Calculated properties

r2SCAN+rVV10 shifted to the HSE06 gap gives HfGa2BaCl8 [P2/m, #10] an onset of direct absorption at 1 per μm of 3.75 eV, a calculated onset above band gap of 0.31 eV, an onset of direct absorption at 10 per μm of 3.84 eV, a direct absorption at 589 nm of 0.00 per μm and an efficiency of an ideal solar cell 0.5 μm thick by direct absorption of 0.4 %.

r2SCAN shifted to the HSE06 gap gives Na4BrO12Cl3 [R3, #146] an onset of direct absorption at 1 per μm of 6.80 eV, a calculated onset above band gap of 0.00 eV, an onset of direct absorption at 10 per μm of 6.80 eV, a direct absorption at 589 nm of 0.00 per μm and an efficiency of an ideal solar cell 0.5 μm thick by direct absorption of 0.0 %.

r2SCAN+rVV10 shifted to the HSE06 gap gives KLiThS3 [Cmcm] an onset of direct absorption at 1 per μm of 4.04 eV, a calculated onset above band gap of 0.32 eV, an onset of direct absorption at 10 per μm of 4.22 eV, a direct absorption at 589 nm of 0.00 per μm and an efficiency of an ideal solar cell 0.5 μm thick by direct absorption of 0.0 %.

r2SCAN+U shifted to the HSE06 gap predicts that Ba3CaU2O9 [P-3m1] has an onset of direct absorption at 1 per μm of 5.23 eV, a calculated onset above band gap of 1.40 eV, an onset of direct absorption at 10 per μm of 5.51 eV, a direct absorption at 589 nm of 0.00 per μm and an efficiency of an ideal solar cell 0.5 μm thick by direct absorption of 0.1 %.